Computed values

* orthorhombic NiI2F2 [Cmmm, No. 65]: r2SCAN+U+rVV10 magnitude of the I quadrupole coupling constant 1162 MHz, highest nuclear quadrupole resonance frequency of iodine 348 MHz, principal EFG component V_zz at the F site 14.0 ×10²¹ V/m², electric field gradient asymmetry η at the fluorine nucleus 0.02